DFT results

Q: What does r2SCAN+rVV10, from the Fermi surface give for Ca3YTi4O12 (calcium yttrium titanium oxide) (#229)?
A: The average plasma frequency is 2.59 eV.

Measurements on SiC (2H wurtzite, P63mc) find a density of 3.2 g/cm³ (single crystal, X-ray density, X-ray diffraction). Measurements on SiC (phase not stated) find a cohesive energy of 6.34 eV per atom.
Q: What does DFT-r2SCAN give for 10H-SiC (P3m1)?
A: The ρ_calc is 3.22 g/cc, the signed distance to the hull of all other phases (positive above) is -299 meV per atom and the atomisation energy per atom is 6.44 eV atom⁻¹.